Simulation summary

SevenNet-l3i5+D3(BJ) (machine-learned potential) predicts that C5Si4Ti in No. 8 has a Hill shear modulus of 90.61 GPa, a Young's modulus (Voigt–Reuss–Hill average) of 235.9 GPa and a VRH Poisson's ratio of 0.302.

PET-MAD-S 1.6 (machine-learned potential) gives Zr2TiIr2RhIn3 in Amm2 a Hill shear modulus of 56.43 GPa, a Young's modulus (Voigt–Reuss–Hill average) of 149.4 GPa, a maximum zone-centre phonon frequency ω_max of the modelled cell of 238.2 cm-1, a mixing energy relative to Zr3Ir2RhIn3 and Ti3Ir2RhIn3 in the P-62m structure of 15.59 meV per atom, a VRH Poisson's ratio of 0.324 and a longitudinal wave velocity of the polycrystalline aggregate of 4.480 km s⁻¹.

rev-vdW-DF2 gives ordered InSe0.5S0.5 in No. 187 a Hill shear modulus of 14.48 GPa, a Young's modulus (Voigt–Reuss–Hill average) of 36.86 GPa, a C11 of 66.28 GPa and a C12 of 21.98 GPa.

MACE-MPA-0 (machine-learned potential) gives NaLi2Sc6Nb3N12 in Fmm2 a Hill shear modulus of 111.6 GPa, a Young's modulus (Voigt–Reuss–Hill average) of 273.4 GPa, a maximum zone-centre phonon frequency ω_max of the modelled cell of 743.8 cm-1, a mixing energy relative to LiSc2NbN4 and NaSc2NbN4 in the Fmm2 structure of -2.147 meV per atom, a VRH Poisson's ratio of 0.225 and a longitudinal wave velocity of the polycrystalline aggregate of 8.246 km s⁻¹.

MACE-MPA-0 (machine-learned potential) gives Pt9Li2Ag in P-3m1 a Hill shear modulus of 68.82 GPa, a Young's modulus (Voigt–Reuss–Hill average) of 182.9 GPa, a maximum zone-centre phonon frequency ω_max of the modelled cell of 336.0 cm-1, a mixing energy relative to Pt3Ag and Pt3Li in the Pm-3m structure of 14.93 meV per atom, a VRH Poisson's ratio of 0.329 and a longitudinal wave velocity of the polycrystalline aggregate of 3.941 km s⁻¹.

MACE-MPA-0+D3(BJ) (machine-learned potential) predicts that S4Se2Sn3 in No. 8 has a Hill shear modulus of 22.64 GPa, a Young's modulus (Voigt–Reuss–Hill average) of 56.39 GPa, a maximum zone-centre phonon frequency ω_max of the modelled cell of 323.5 cm-1, a mixing energy relative to SnS2 and SnSe2 in the R-3m structure of 7.055 meV per atom and a VRH Poisson's ratio of 0.245.

DFT-PBEsol predicts that strontium scandium chromium oxide (Sr3ScCrO6) in No. 167 (remark: not the ground state) has a Hill shear modulus of 73.46 GPa, a Young's modulus (Voigt–Reuss–Hill average) of 183.8 GPa, a C11 of 213.6 GPa, a C12 of 79.25 GPa and a C13 of 55.76 GPa.

PET-MAD-S 1.6+D3(BJ) (machine-learned potential) predicts that As4BeGe2Zn in No. 82 has a Hill shear modulus of 45.61 GPa, a Young's modulus (Voigt–Reuss–Hill average) of 112.5 GPa, a C11 of 111.5 GPa, a C12 of 49.21 GPa, a C13 of 49.10 GPa and a C33 of 113.4 GPa.

PET-OMat-S (machine-learned potential) predicts that Cr4AgZnTe5Se3 in Cm has a Hill shear modulus of 19.51 GPa, a Young's modulus (Voigt–Reuss–Hill average) of 52.49 GPa, a maximum zone-centre phonon frequency ω_max of the modelled cell of 253.3 cm-1, a mixing energy relative to Cr4AgZnTe8 and Cr4AgZnSe8 in the F-43m structure of 17.55 meV per atom, a VRH Poisson's ratio of 0.345 and a longitudinal wave velocity of the polycrystalline aggregate of 3.706 km s⁻¹.

SevenNet-0 (machine-learned potential) predicts that the La-Rh-In-Ga compound La3Rh2InGa2 in No. 38 has a Hill shear modulus of 12.17 GPa, a Young's modulus (Voigt–Reuss–Hill average) of 34.27 GPa, a maximum zone-centre phonon frequency ω_max of the modelled cell of 147.5 cm-1, a mixing energy relative to La3Rh2In3 and La3Rh2Ga3 in the P-62m structure of -2.139 meV per atom, a VRH Poisson's ratio of 0.408 and a longitudinal wave velocity of the polycrystalline aggregate of 3.259 km s⁻¹.

SevenNet-0 (machine-learned potential) gives RuZnO4 in P2/c a Hill shear modulus of 39.37 GPa, a Young's modulus (Voigt–Reuss–Hill average) of 106.5 GPa, a VRH Poisson's ratio of 0.352, a longitudinal wave velocity of the polycrystalline aggregate of 5.457 km s⁻¹, a transverse acoustic velocity v_T in polycrystalline form of 2.607 km s⁻¹ and a Debye temperature from elastic wave velocities of 392.4 K.

PET-MAD-S 1.6 (machine-learned potential) gives ordered Sr0.5Ca0.5N2 in No. 5 a Hill shear modulus of 26.75 GPa, a Young's modulus (Voigt–Reuss–Hill average) of 69.93 GPa and a VRH Poisson's ratio of 0.307.

MACE-MPA-0 (machine-learned potential) predicts that Cl2IRbSn in No. 2 has a Hill shear modulus of 2.94 GPa, a Young's modulus (Voigt–Reuss–Hill average) of 7.84 GPa, a VRH Poisson's ratio of 0.332, a longitudinal wave velocity of the polycrystalline aggregate of 1.875 km s⁻¹, a transverse acoustic velocity v_T in polycrystalline form of 0.940 km s⁻¹ and a Debye temperature from elastic wave velocities of 91.71 K.

EAM (force field) predicts that the Fe-Pd-Co-Pt compound FePd4Co2Pt2 in No. 12 has a Hill shear modulus of 66.24 GPa, a Young's modulus (Voigt–Reuss–Hill average) of 180.3 GPa, a maximum zone-centre phonon frequency ω_max of the modelled cell of 240.6 cm-1, a mixing energy relative to FePd4Pt4 and FePd4Co4 in the C2/m structure of -21.68 meV per atom, a VRH Poisson's ratio of 0.361 and a longitudinal wave velocity of the polycrystalline aggregate of 4.775 km s⁻¹.

DFT (r2SCAN) predicts that H6LiMnRbTl in No. 156 has a Hill shear modulus of 6.14 GPa, a Young's modulus (Voigt–Reuss–Hill average) of 16.74 GPa, a highest spin moment of any atom of 1.717 μ_B, a mixing energy relative to Tl2LiMnH6 and Rb2LiMnH6 in the P-3m1 structure of -2.375 meV per atom, a VRH Poisson's ratio of 0.363 and a longitudinal wave velocity of the polycrystalline aggregate of 2.574 km s⁻¹.

MACE-MPA-0 (machine-learned potential) gives ordered Zr2Al0.25In0.75 in No. 44 a Hill shear modulus of 48.80 GPa, a Young's modulus (Voigt–Reuss–Hill average) of 126.2 GPa, a maximum zone-centre phonon frequency ω_max of the modelled cell of 263.9 cm-1, a mixing energy relative to Zr2In and Zr2Al in the P63/mmc structure of 5.018 meV per atom, a VRH Poisson's ratio of 0.292 and a longitudinal wave velocity of the polycrystalline aggregate of 4.888 km s⁻¹.